Task: estimate the HSE12s result for a (010)-oriented double perovskite Y₂CoMnO₆ surface (film thickness 5.6 Å).
Answer: largest spin moment on one atom 3.416 μB

Q: What does PBEsol give for KNaGdTaO₅ (P4/nmm)?
A: The largest spin moment on one atom is 6.883 μB.

Task: estimate the PBEsol result for CaCu3Sn4O12 (Im-3).
Answer: largest spin moment on one atom 0.600 μB

Q: What does rVV10 give for CrF₅ (Pbcm)?
A: The largest spin moment on one atom is 0.821 μB.